crystal & space group & system & method & E_vac − E_VBM [eV] \\
\hline
ordered PbS0.75Se0.25 & P2_1/m & (010) surface, 4.2 Å slab & HISS+SOC & 5.53 \\